According to GGA-PBEsol, the (10-10) surface plane of CoAuCuSn₃ [P-3m1] (film 7.0 angstroms in thickness) has a surface energy σ of 1.05 J m⁻². According to r²SCAN, the (110) surface plane of FeCo₂Ni₂ [I4mm] (film 5.2 angstroms in thickness) has a surface energy σ of 2.51 J m⁻². According to MACE-MPA-0 (machine-learned potential), the (110) surface plane of TiRuIrAl [F-43m] (film 6.4 angstroms in thickness) has a surface energy σ of 2.40 J m⁻². At the LDA level, the (010) surface plane of K₂PbSn₂Se₄ [C2/m] (film 8.3 angstroms in thickness) (remark: doubtful: it includes the strain energy of another functional's geometry) shows a surface energy σ of 0.38 J m⁻². According to LDA, the (100) surface plane of PdAu₂Zn₆ [C2/m] (film 8.3 angstroms in thickness) (remark: doubtful: it includes the strain energy of another functional's geometry) has a surface energy σ of 1.87 J m⁻². According to HSE, the (001) surface of NbVSi [Pnma] (7.9 Å film) (remark: doubtful: it includes the strain energy of another functional's geometry) has a surface energy σ of 3.10 J m⁻². At the SevenNet-0+D3(BJ) (machine-learned potential) level, the (010) surface plane of YCuSTe [P2₁/c] (film 7.4 angstroms in thickness) shows a surface energy σ of 0.92 J m⁻². According to HISS+SOC, the (100) surface of MgHfBi [P4/nmm] (6.5 Å film) (remark: doubtful: it includes the strain energy of another functional's geometry) has a surface energy σ of 1.13 J m⁻². At the SevenNet-0+D3(BJ) (machine-learned potential) level, the (010) surface plane of MgBi₂O₄ [C2/m] (film 6.7 angstroms in thickness) shows a surface energy σ of 0.92 J m⁻². At the vdW-DF-cx level, the (11-20) surface plane of YPt₂Al [P6₃/mmc] (film 10.8 angstroms in thickness) (remark: doubtful: it includes the strain energy of another functional's geometry) shows a surface energy σ of 1.84 J m⁻². According to PET-OMat-S (machine-learned potential), the (100) surface of Hf2PtSi2 [P4/mbm] (9.5 Å film) has a surface energy σ of 1.83 J m⁻². According to r2SCAN+D3(BJ), the (010) surface plane of BaIrO₅ [P-1] (film 11.6 angstroms in thickness) has a surface energy σ of 0.57 J m⁻². At the HSE level, the (101) surface plane of Zr₅Ti₄Ir₄ [I4/m] (film 7.9 angstroms in thickness) (remark: doubtful: it includes the strain energy of another functional's geometry) shows a surface energy σ of 1.96 J m⁻². At the r2SCAN+rVV10 level, the (11-20) surface plane of BaGeOsO₆ [P312] (film 10.3 angstroms in thickness) (remark: doubtful: it includes the strain energy of another functional's geometry) shows a surface energy σ of 0.64 J m⁻². At the HSE level, the (110) surface plane of Y₅Pd₄In [P4/mmm] (film 9.9 angstroms in thickness) (remark: doubtful: it includes the strain energy of another functional's geometry) shows a surface energy σ of 1.06 J m⁻². According to PET-OMat-S (machine-learned potential), the (100) surface plane of Ti₂NiAl [I4/mmm] (film 4.1 angstroms in thickness) has a surface energy σ of 1.65 J m⁻². At the GGA-PBEsol level, the (110) surface plane of ordered TiIn₀.₈Ga₀.₂ [P4/mmm] (film 6.2 angstroms in thickness) shows a surface energy σ of 1.49 J m⁻². At the HSE level, the (100) surface plane of Gd₂B₃C₂ [Cmmm] (film 8.5 angstroms in thickness) (remark: doubtful: it includes the strain energy of another functional's geometry) shows a surface energy σ of 1.69 J m⁻². According to r²SCAN, the (110) surface plane of Cs₃H₂F [I4/mmm] (film 6.1 angstroms in thickness) has a surface energy σ of 0.11 J m⁻². According to r²SCAN, the (11-20) surface plane of WMoCr [P3m1] (film 8.6 angstroms in thickness) has a surface energy σ of 3.31 J m⁻². According to HSE, the (100) surface plane of RbAgI₂ [I-4m2] (film 6.7 angstroms in thickness) (remark: doubtful: the cell's symmetry or starting geometry may have kept it from a lower structure) has a surface energy σ of 0.22 J m⁻². At the r²SCAN level, the (11-20) surface of AuBi2Sb [R-3m] (10.7 Å film) shows a surface energy σ of 0.41 J m⁻². According to r²SCAN, the (10-10) surface of MgS [P63mc] (10.4 Å film) has a surface energy σ of 1.00 J m⁻². At the MACE-MPA-0 (machine-learned potential) level, the (110) surface plane of HfTa₂Mn₃ [P4/mmm] (film 6.5 angstroms in thickness) shows a surface energy σ of 2.36 J m⁻².